First-principles data

## 4H-SiC, substitutional In on the Si site (InSi), h configuration on the Si sublattice, M(q = 0) = 1 μ_B, M(q = -1) = 0 μ_B
HSE06 results
remark: such values missed their lab check
PL band width W(0 K) for electron capture by the 0 state: 0.38 eV

## aluminum arsenide (AlAs), Oᵢ diffusion, path: the lowest for long-range travel, charge 0
PBEsol results
remark: a rival form or path lies close; not checked against measurements
minimum eigenvalue of ΔPij = Pij(saddle) − ⟨Pij(ground state)⟩, averaged over orientations, P being the elastic dipole tensor (positive for expansion): -5.6 eV
intermediate principal component of the activation elastic dipole, saddle point minus orientation-averaged ground state (positive if it expands the crystal): -4.7 eV
max. principal value of the migration dipole tensor, transition state minus orientational average of the ground state (> 0 for expansion): -1.9 eV

## low-k organosilicate glass (SiCOH) with a 2:3 CH3:Si ratio (Si₂₇C₁₈O₄₅H₅₄ supercell), reaction Si-CH3 + HF → Si-F + CH4 of one molecule with one Si-CH3 bond, one site picked for a low-lying TS, d(Si–C) = 1.83 Å, attacked Si bound to 3 O + 1 C, leaving C to 3 H + 1 Si, ∠Si–C–X = 110°, 111°, 113°
transition-state theory on r2SCAN+rVV10 results
remark: not checked against measurements; the glass is a bond-switching model; may be several orders of magnitude too high; no tunnelling or back reaction
log10(k/s⁻¹) at 25 °C, with the molecule already next to the bond: -15.1
log10 of the reaction rate per bond in s⁻¹ at 25 °C, in equilibrium with the gas at 1 bar: -15.2

## a free-standing (100) film of 4 cation layers cut from rock salt (Fm-3m) GaN, bare
one-shot HSE06 on r2SCAN+rVV10 orbitals and geometries results
remark: this method missed its lab check; the k-mesh can miss a band edge
ionization energy (IE) from the bulk VBM to the mean vacuum level of the two faces: 5.25 eV

## P-doped wurtzite GaN (4.17% anion substitution), Ga₄₈P₂N₄₆ supercell, cell shape and volume relaxed to zero stress
r2SCAN+rVV10 results
theoretical density: 6.042 g/cm3
effective polar-mode frequency perpendicular to the c-axis: 546 cm⁻¹
c-axis effective polar phonon wavenumber: 521 cm⁻¹

## Sc(CH₃CH(CH₂)CH₃)I2 on the mixed Al/Sc termination of Al₃Sc(111)
RPBE//rev-vdW-DF2 results
remark: the same calculation in rev-vdW-DF2 missed its lab check
formation energy referenced to solid Sc and gas-phase CH₄, HI and H₂: -1.13 eV

## CH₂NC(ads) on CoAl(110) with Al/Co termination
rev-vdW-DF2 results
net Bader charge of the adsorbate: -0.64 e
ΔWF on adsorption, 0.91 nm² per adsorbate: -0.62 eV
highest harmonic wavenumber of the adsorbate: 3089 cm⁻¹

## MoOCl₄/Rh(111), clean surface, not dissociated, surface concentration 1.01E14 cm-2
r2SCAN+rVV10 results
remark: at best metastable, as a reacted form is lower in r2SCAN+rVV10
shortest bond length between an Mo atom of the adsorbate and an Rh atom of the surface: 2.68 angstrom
shortest bond length between an Cl atom of the adsorbate and an Rh atom of the surface: 2.35 angstrom
largest Mo-Cl bond length change, adsorbed minus free molecule: 0.172 angstrom
largest Mo-O bond length change, adsorbed minus free molecule: 0.019 angstrom

## BN in F-43m, Al on B's site, neutral, 1e20 defects/cm³
HSE06 (partly with r2SCAN force constants) + T-matrix and Boltzmann transport results
remark: the same calculation in r2SCAN missed its lab check
avg. phonon-defect relaxation rate 1/τ_def (f = 3 THz): 0.097 ns⁻¹
avg. phonon-defect relaxation rate 1/τ_def (f = 4 THz): 0.34 ns⁻¹
avg. phonon-defect relaxation rate 1/τ_def (f = 6 THz): 2.6 ns⁻¹
avg. phonon-defect relaxation rate 1/τ_def (f = 8 THz): 17 ns⁻¹
avg. phonon-defect relaxation rate 1/τ_def (f = 12 THz): 240 ns⁻¹
avg. phonon-defect relaxation rate 1/τ_def (f = 16 THz): 100 ns⁻¹

## the gas-phase dissociative ionization e⁻ + ZnHEt → ZnH⁺ + C2H5 + 2 e⁻
r2SCAN-D4//ωB97X-D3(BJ) results
remark: not checked against measurements
0 K thermochemical threshold energy: 10.72 eV

## Al-for-Si substitution at the Ru(0001)/Si-terminated CoSi₂(111) CSL interface, Γ = 1/0.86 atoms/nm², 7:13 interface supercell, twisted by 5.2°, Ru lattice strained 2% and 2%
r2SCAN results
remark: not checked against measurements; an idealized interface, with no sites tried inside the Ru; the conductor would break within itself first
ΔEFS of a substitutional solute, bulk CoSi₂ site to CoSi₂ fracture surface (negative if bound): -0.05 eV

## thermal ALD of CuAl2 on Al-terminated θ-CuAl2(001) from Cu(acac)2, then Al(CH3)2Cl, then H2, doses: 10 Pa for 2 s then 100 Pa for 10 s then 100 Pa for 10 s, with 5 s purges, acac: acetylacetonate
a mean-field microkinetic model on RPBE//rev-vdW-DF2 (worse than guessing on published processes) results
remark: this model missed its lab check; the precursor already loosens a ligand as it lands; the model has no sink for the precursor's carbon, so any that stays limits growth; saturation is unsure, as dense layers rebuild the surface; no growth of CuAl2, with solid C favoured; that may be false, as this functional puts deposition too far uphill
net growth per cycle (GPC) of Al at 200 °C: 0.00 atoms/nm²
net growth per cycle (GPC) of Cu at 200 °C: 0.00 atoms/nm²

## AlH(CH₃)₂(a) → Al(CH₃)₂(a) + H(a) on RhAl(110)-Al/Rh
RPBE//rev-vdW-DF2 results
remark: a bond is so stretched that an adsorbate may be little more than its pieces; the top lies below the separated reactants or products
Ea from the adsorbed reactant: 0.04 eV

## the gas-phase ion-pair formation e⁻ + GeBr3I → GeBr3⁺ + I⁻ + e⁻
ωB97M-V//ωB97X-D3(BJ) results
remark: not checked against measurements
0 K thermochemical threshold energy: 7.51 eV

## low-density a-InGaZnO₄ model with ρ = 5.24 g·cm⁻³, In atom (bonded to 5 O; 3.32 Å from the defect) at interstitial H (charge -1; as H on metal; nearest metals In at 1.8 Å, Zn at 2.7 Å, Zn at 2.7 Å, Ga at 2.9 Å and Ga at 3.3 Å)
LAK on r2SCAN geometries results
remark: such values missed their lab check, which had only other elements; a learned potential made the glass; usually not the lowest form at this charge
QCC C_Q for In-115: -189 MHz

## Si, Ge substitutional paired with a Zn substitutional (GeSi–ZnSi), charge +1, spin 3/2, about C3v symmetry, nucleus: Si with 4 Si at 2.36 Å, 5.95 Å from the atom with the most spin, mean of 6 alike
HSE06 results
remark: the ground state is unsure; probably depends on the cell's size; sensitive to the k-mesh; the isotropic part lacks core polarization
smallest-magnitude principal value of the ²⁹Si hyperfine tensor: -0.91 MHz
²⁹Si hyperfine parameter A2 (principal values ordered by magnitude): -0.93 MHz
²⁹Si HF tensor principal value Aii (largest in magnitude): -5.78 MHz